{"compound": "Rb₂Pd₃S₄", "space_group": "Fmmm", "system": "phosphorus at the sulfur position (P_S)", "method": "the study of a defect (r2SCAN, against HSE06's band edges)", "ΔEf of the defect at midgap under optimal growth conditions for its formation [eV]": 1.58}
{"compound": "Pt₃Bi₂Se₂", "space_group": "I2₁3", "method": "r2SCAN meta-GGA", "ΔEf [eV/atom]": -0.34}
{"compound": "NaCl-type LaBi", "method": "r2SCAN+rVV10", "atomic volume [Å³ per atom]": 36.4}
{"compound": "RbBi₂F₇", "space_group": "Pmmn", "system": "no spin", "method": "r2SCAN meta-GGA", "atomic volume [Å³ per atom]": 18.0}